DFT results

compound, space group, case, theory, remark, result
the reaction Al(CH3)3* → Al(CH3)2* + CH3* on Mo(110) precovered with 10.7 F per nm², -, 1.12 nm² cell, RPBE//rev-vdW-DF2, "the layer has a lower arrangement that the search missed; the saddle has no imaginary mode on a rigid slab; the layer rearranges into a higher form than its reference, and a lower one may exist", energy of the transition state relative to the gas-phase reactant 0.07 eV
gaseous PdO(OH)⁺, -, "triplet, cation of: hydroxooxopalladium", r2SCAN-D4//ωB97X-D3(BJ), -, electronic energy of the quintet relative to the triplet 0.36 eV
AlF3 in amorphous form, -, "reaction Al* + 3 F* + SiCl4(g) → Al vacancy + AlF2Cl(g) + SiFCl3(g) at a top Al atom (originally bonded to 5 F), 1.39 nm² supercell", ωB97M-V//r2SCAN+rVV10, r2SCAN+rVV10 missed its lab check on which materials etch; one site of one small amorphous model, overall reaction energy per atom removed 3.89 eV
the aqueous cleavage of the Si-F bond of Si(OH)3-F by acid hydrolysis with H3O⁺, -, "3 further explicit waters, etchant at 1 mol/L, associative path", r2SCAN-D4/SMD//B3LYP-D4, "this method missed its lab check; probably too high, as the hydronium must stay beside the bond", "Gibbs energy barrier at 25 °C (largest rise from the reactants or any minimum reached first) 90.5 kJ/mol; log10 of the Eyring rate per bond in s⁻¹ (25 °C, 1 mol/L of etchant) -3.1"
TiSi (titanium monosilicide), Pnma, C_i diffusion, r2SCAN+rVV10 on rescaled r2SCAN geometries, not checked against measurements; reaching this path from the most stable site may cost more, migration barrier for diffusion along [010] (without zero-point energy) 1.52 eV; migration barrier for diffusion along [010] (with zero-point energy from r2SCAN) 1.50 eV
InGaZnO4, P2/m, "Hf on In's site next to a vacancy of Zn, Ga and Zn ordered in rows, charge 0, spin 1/2, on the In site with 6 O at a mean 2.19 Å, about C1 symmetry, nucleus: In with 6 O at 2.11 to 2.24 Å, 4.75 Å from the atom with the most spin", r2SCAN on HSE06 geometries, this charge is never the stable one, net spin on the atom (in its Voronoi cell) 0.000 electrons
α-cristobalite SiO2(101) with a single-silanol density of 4.9 nm⁻², -, "band of the bend of OH bonded to Si (mixed with the Si-O stretch of OH bonded to Si; motion of the slab's own bonds; 4 modes per cell) at the reacting site before the step O-H* + SiMe2(NMe2)2 → O-SiMe(NMe2)2* + CH4, 1.6 nm² surface cell", r2SCAN+rVV10, -, share of the named motion in the band 59 %
"HBr/β-Ga2O3(010) adsorption system, bare surface", -, "undissociated, 0.73 molecules/nm²", rev-vdW-DF2//r2SCAN+rVV10, "not checked against measurements; the surface is metastable, as it has a lower form; at best metastable, as a reacted form is lower in r2SCAN+rVV10", adsorption energy (negative if bound) -0.62 eV
an extra Ru atom in amorphous Ta50C25N25, -, "relaxed from the largest voids, mean over sites", RPBE on r2SCAN geometries, the same calculation in r2SCAN missed its lab check; a learned potential made the glass; the glass settled further at some sites; single hops understate the barrier to diffusion, barrier of the easiest single hop 1.85 eV; solution energy at the easiest hop's saddle (against bulk Ru) 2.29 eV
Sr-doped tetragonal (P42/nmc) Hf0.5Zr0.5O2 with Sr on 3.12% of cation sites and compensating vacancies on 1.56% of O sites, -, "zero stress, one Zr16Hf15SrO63 special quasirandom structure (SQS)", DFT (PBEsol), the same calculation in r2SCAN+rVV10 missed its lab check; functionals disagree widely, mean static permittivity (at fixed strain) 66.2; lowest principal static permittivity (at fixed strain) 23.3; middle principal static permittivity (at fixed strain) 70.9; highest principal static permittivity (at fixed strain) 104.3
intermediate formed when MoOCl4 undergoes gas-phase ligand exchange with AlH3 to yield MoH(O)Cl3 and AlH2Cl, -, "on the singlet surface, new bonds made with the old ones still present", PBE0-D3(BJ)//ωB97X-D3(BJ) (ωB97X-V for some structures), not checked against measurements, enthalpy at 298 K relative to the separated reactants -94.3 kJ/mol
bare (0001)-oriented ruthenium surface, -, "surface Ru atom (bonded to H and 9 Ru, and to 2 C of the adsorbate; 0.1 Å above the adsorbate-free surface's top heavy atom) beside intact adsorbed 3-hexyne, adsorbed at an areal density of 0.99/nm²", r2SCAN on r2SCAN+rVV10 geometries, -, "Bader charge of Ru (ground state) 0.11 e; Bader charge of Ru (with the core hole, counting its charge) -0.17 e"
an isolated pair of neutral Fe and Hf atoms, -, "lowest electronic state found, relative to the separate atoms", scalar-relativistic Hartree-Fock, not checked against measurements, interaction energy (0.7 Å apart) 669.1 eV; interaction energy (0.8 Å apart) 370.8 eV; interaction energy (0.9 Å apart) 212.4 eV
hydroxylated (-111) surface of monoclinic HfO2 with 2.3 terminal and 2.3 bridging OH groups per nm², -, "N atom (in C4H11HfN2; bonded to 2 C and Hf, and to Hf of the surface; N-C 1.47 to 1.48 Å, N-Hf 2.16 Å, N-surface Hf 2.55 Å) of the adsorbed product of the step O-Hf(NMe2)3* → O-Hf(NMe2)(NMeCH2)* + HNMe2 (earlier: Hf(NMe2)4 binds at O-H and loses NMe2 as HNMe2), adsorbed at an areal density of 0.76/nm²", r2SCAN ΔSCF on r2SCAN+rVV10 geometries, "its lab check passed, but had no case like this; the product may have lower forms", "core-level N 1s binding energy (from the vacuum level of the adsorbate-free surface, calibrated to one measured line) 403.34 eV"
amorphous indium zinc oxide with an atomic In:Zn ratio of 1:2, -, "O atom (bonded to 2 In and 2 Zn at 1.92 to 2.20 Å), pristine, quenched model 2", r2SCAN meta-GGA, such values missed their lab check; a learned potential made the glass, quadrupole coupling C_Q of ¹⁷O -3.90 MHz; field-gradient asymmetry η 0.87
reaction Rh(acac)(cod)* → Rh(CH3C(O)CHC(CH2)O)(cod)* + H* on Rh(111) precovered with 5.7 NH per nm², -, "1.57 nm² cell, acac: acetylacetonate, cod: 1,5-cyclooctadiene", harmonic transition-state theory on rev-vdW-DF2, "this method missed its lab check on clean surfaces' barriers; any barrier to entering the layer is left out; may be too fast, as any rise to the separated fragments isn't counted", "log10 of the reaction probability per collision from the gas (300 °C, if the layer doesn't block it) -6.9"